| Compound | Case | Method | Remark | log10 k_fwd (k_fwd in s⁻¹, adsorbed reactant) at 250 °C |
|---|---|---|---|---|
| amorphous SiO2 with 4.1 OH per nm² | reaction [C2H3O2]* + AlMe2(OiPr) → Me* + [C2H3O2]AlMe(OiPr) (AlMe2(OiPr) = isopropoxodimethylaluminium) at a full inhibitor layer of acetic acid (bound by AcOH + OH* → C2H3O2* + H2O; 3.4 per nm²), less one molecule per cell,, 1.45 nm² cell, gas at 10 Pa | transition-state theory on ωB97M-V//r2SCAN+rVV10 | not checked against measurements; a higher saddle may lie on the way; an unconfirmed saddle; one patch of a glass that a learned potential made; the slab has a lower form; with estimated vibrations | -1.4 |